{"compound": "aqueous conversion of [Cd(C2H8N2)(H2O)4]²⁺ (octahedral, singlet, ligand bound by 2 amine N) to [Cd(C2H8N2)(H2O)3]²⁺ (trigonal bipyramidal, singlet, ligand bound by 2 amine N)", "system": "balanced by liquid water; ligand, in any protonation state: ethylenediamine", "method": "ωB97M-V/SMD//B3LYP-D4 with no outer waters", "remark": "not checked against measurements", "ΔG° at 25 °C [kJ mol⁻¹]": 7.1}
{"compound": "hydroxylated m-ZrO2(-111) at a bridging OH coverage of 4.5 nm⁻²", "system": "surface Zr atom (bonded to 6 O, and to N of the adsorbate; 1.8 Å below the adsorbate-free surface's top heavy atom) beside intact adsorbed aniline, coverage = 0.75/nm2", "method": "HSE06 ΔSCF on r2SCAN+rVV10 geometries", "remark": "its lab check passed, but had no case like this; its calibration, in a metal, may not carry over; a bond of the surface opens; less sure for a transition metal in a compound", "BE(Zr 3d5/2) relative to E_vac of the surface prior to adsorption (single-line experimental calibration) [eV]": 186.09}
{"compound": "bare Ru(0001) versus amorphous SiO2 with 4.1 OH per nm²", "system": "initial uptake of tricarbonyl(2,3-dimethylbutadiene)ruthenium after the inhibitor (dimethylamino)trimethylsilane (100 Pa; a full layer wherever it stays), precursor at 10 Pa", "method": "transition-state theory on r2SCAN+rVV10 (no better than guessing on published processes)", "remark": "this method missed its lab check on sticking probabilities; first steps on ideal surfaces, not a film's selectivity; one patch of a glass that a learned potential made; the slab has a lower form; this approach missed its lab check on selectivity; uptake on Ru(0001) is rough; uptake on SiO2 is rough", "log10[uptake rate on Ru(0001) / uptake rate on SiO2] at 150 °C": 30.5, "log10[uptake rate on Ru(0001) / uptake rate on SiO2] at 250 °C": 24.8}
{"compound": "gaseous GaH(NMe3)", "system": "name: hydrido(trimethylamine)gallium", "method": "binary-encounter-Bethe (BEB) theory on Hartree-Fock orbitals with an ωB97M-V threshold", "remark": "not checked against measurements", "peak value of the total electron ionisation cross-section Q_ion [Å²]": 14.4, "electron kinetic energy at the ionisation cross-section peak (E_peak) [eV]": 71}
{"compound": "gaseous AsBr", "method": "PBE0-D3(BJ)", "total dipole moment [D]": 1.04, "HOMO level [eV]": -6.68, "theoretical H-L gap [eV]": 3.70, "zero-point vibrational energy (ZPVE) [kJ mol⁻¹]": 1.9, "standard molar entropy at 298 K [J/(mol K)]": 259, "harmonic frequency of the mode with the highest IR intensity [cm^-1]": 314}
{"compound": "amorphous oxide with a metal composition of In:Ga:Zn = 5:1:3", "system": "O atom (neighbours Ga at 1.88 Å (which has 5 O), Zn at 1.90 Å (3 O), In at 2.22 Å (6 O), In at 2.51 Å (6 O); 3.14 Å from the defect) at an O vacancy holding one H (charge +1; as H on metal; the missing O was bonded to 1 Ga and 2 Zn; nearest metals Ga at 1.8 Å, Zn at 2.0 Å, Zn at 2.3 Å, Zn at 2.9 Å and Zn at 3.2 Å)", "method": "HSE06 ΔSCF on r2SCAN geometries", "remark": "not checked against measurements; a learned potential made the glass; without the cell's charged background, about 0.2 eV higher per unit of positive charge", "O 1s binding energy relative to the average for oxygen in the defect-free film [eV]": 0.42}
{"compound": "dimerized Si(100) (2×1) with a monolayer of H, one on each dimer atom", "system": "surface Si atom (bonded to H and 2 Si, and to Cl of the adsorbate; 0.1 Å above the adsorbate-free surface's top heavy atom) beside reacted PCl3 (split into Cl2P (on Si) and Cl (on Si)), coverage = 0.85/nm2", "method": "PBEsol ΔSCF on r2SCAN+rVV10 geometries", "remark": "its lab check passed, but had no case like this; other products may be lower", "BE(Si 2p3/2) relative to E_vac of the surface prior to adsorption (single-line experimental calibration) [eV]": 105.03, "silicon 2p3/2 core-electron binding energy shift (ΔCEBE) from the same level in the substrate [eV]": 1.04}
{"compound": "third transition state in the aqueous cleavage of the Si-Si bond of Si(OH)3-SiH3 (a cluster model of silicon) by OH⁻", "system": "1 further explicit water, etchant at 1 mol/L, associative path; at this point: H transfer", "method": "ωB97M-V/SMD//B3LYP-D4", "intrinsic atomic orbital partial charge on the central silicon atom [e]": 1.90, "partial charge on the leaving silicon from intrinsic atomic orbital analysis [e]": 0.01}
{"compound": "vacant O site in amorphous In–Ga–Zn oxide (In:Ga:Zn = 2:1:1)", "system": "average over samples, Fermi energy at the conduction band bottom, with respect to ½O2", "method": "HSE06", "remark": "a learned potential made the glass; not checked against measurements", "E_f at the most stable site (q = +2) [eV]": 1.80, "E_f at the most stable site (q = 0) [eV]": 2.34}
{"compound": "surface reaction cyclo[CH(SiH)CHCHCHCH](ads) → Cp(ads) + SiH(ads) on Si-terminated C49-TiSi2(021) (a < c < b setting)", "method": "rev-vdW-DF2", "length of the breaking Si-C bond in the transition state [Å]": 2.25, "ν_imag of the transition state (magnitude, slab frozen) [cm^-1]": 90, "Q_ads^TS (Bader, net) [e]": -0.40, "ZPE correction to the forward barrier [eV]": -0.04}
{"compound": "amorphous Al2O3 with 7.2 OH groups/nm²", "system": "surface O atom (bonded to H and 2 Al; donating an H bond to O; 2.6 Å below the adsorbate-free surface's top heavy atom) beside intact adsorbed ZrCl4, coverage = 0.90/nm2", "method": "r2SCAN ΔSCF on r2SCAN+rVV10 geometries", "remark": "its lab check passed, but had no case like this; one small patch, and a learned potential made the glass; the surface is metastable, as it has a lower form; a bond of the surface opens", "BE(O 1s) relative to E_vac of the surface prior to adsorption (single-line experimental calibration) [eV]": 537.88, "oxygen 1s core-electron binding energy shift (ΔCEBE) from the same level in the substrate [eV]": 1.85, "initial-state term of ΔEB(O 1s) relative to the substrate line [eV]": 1.26, "final-state contribution to the O 1s core-level shift relative to the substrate peak [eV]": 0.59}
{"compound": "unpassivated Cu(111) surface", "system": "reaction MoCl5 → MoCl4* + Cl* (dissociative adsorption), in-plane supercell area 0.88 nm²", "method": "rev-vdW-DF2//r2SCAN+rVV10", "remark": "r2SCAN+rVV10 missed its lab check on barriers", "activation barrier from the adsorbed state [eV]": 0.23, "transition state energy with respect to the isolated reactants [eV]": -2.39, "activation energy of the reverse reaction [eV]": 0.42}
{"compound": "Ba-doped polar orthorhombic HfO2 (Pca2₁) with Ba on 3.12% of cation sites and charge-compensating vacancies on 1.56% of O sites", "system": "coherently strained (001) film, -1% biaxial, disorder represented by one Hf31BaO63 quasirandom cell, single ferroelectric domain, 1-axis long, 3-axis parallel to the fluorite-referenced polarization", "method": "r2SCAN+rVV10", "remark": "not checked against measurements", "second-order elastic constant C11 [GPa]": 425, "second-order elastic constant C22 [GPa]": 383, "second-order elastic constant C33 [GPa]": 395, "second-order elastic constant C23 [GPa]": 132, "second-order elastic constant C13 [GPa]": 127, "second-order elastic constant C12 [GPa]": 169}
{"compound": "the gas-phase dissociation RhF4 → RhF3 + F", "method": "B2GP-PLYP-D3(BJ)//ωB97X-D3(BJ)", "remark": "not checked against measurements", "bond dissociation energy at 0 K [eV]": 2.72}
{"compound": "amorphous InGaZnO4 (cooled at 270 K/ps)", "system": "O atom (bonded to 1 In and 2 Ga; 3.99 Å from the defect) at interstitial H (charge +1; as a hydroxyl; nearest metals Zn at 2.3 Å, Zn at 2.4 Å, Ga at 2.5 Å, Ga at 2.8 Å and In at 3.2 Å)", "method": "r2SCAN", "remark": "not checked against measurements; a learned potential made the glass; without the cell's charged background, about 0.2 eV higher per unit of positive charge; with the core hole its sign may differ", "initial-state O 1s core-level shift (CLS) from the mean O binding energy in the defect-free film [eV]": 0.49, "initial-state chemical shift of the O 1s XPS binding energy from the same atom's defect-free value [eV]": 0.39}
{"compound": "Co monomer on bare AlN(10-10)", "method": "r2SCAN+rVV10", "remark": "this method missed its lab check on barriers; functionals disagree on its spin", "adatom migration barrier for hopping in the most favorable direction [eV]": 0.342, "second-lowest directional hopping barrier for surface diffusion [eV]": 1.262}